DFT results

WVTi3C5 (R3m), P_C defect (site 4 of 5), 1/20 substitution
functional: DFT-PBEsol
substitutional energy: 0.85 eV

Al6Rh5Ru (Immm), Ga_Al defect (next to 6 Rh and 2 Ru), 1/12 substitution
functional: r²SCAN+SOC
substitutional energy: 0.86 eV

CuMgO2 (Cmme), Au_Cu defect, 1/8 substitution
functional: BEEF-vdW
remark: doubtful: it includes the strain energy of another functional's geometry
substitutional energy: 2.22 eV

Mg2Ge (dimagnesium germanide) (P4/nmm), Pb_Mg defect (12-fold site), 1/16 substitution
functional: PET-MAD-S 1.6 (machine-learned potential)
substitutional energy: 1.47 eV